r2SCAN+rVV10 run on CsSmCdSe3 [Cmcm, no. 63] finished: Eb (hydrogenic acceptor) = 156.4 meV, acceptor Bohr radius = 4.4 Å, static permittivity εs in the screened Coulomb potential of a point charge = 11.1
r2SCAN+rVV10 run on CsYS4 [P4/nbm, no. 125] finished: Eb (hydrogenic acceptor) = 185.9 meV, acceptor Bohr radius = 4.2 Å, hydrogenic donor ionization energy ED = 175.1 meV, aB* of a hydrogen-like donor = 4.8 Å, static permittivity εs in the screened Coulomb potential of a point charge = 8.9
r2SCAN+rVV10 run on GaSiS3 [P-31m, no. 162] finished: Eb (hydrogenic acceptor) = 174.2 meV, acceptor Bohr radius = 3.3 Å, static permittivity εs in the screened Coulomb potential of a point charge = 12.5
r2SCAN+rVV10 run on BiGeTe3 [R-3] finished: Eb (hydrogenic acceptor) = 16.9 meV, acceptor Bohr radius = 15.1 Å, hydrogenic donor ionization energy ED = 3.0 meV, aB* of a hydrogen-like donor = 95.3 Å, static permittivity εs in the screened Coulomb potential of a point charge = 25.5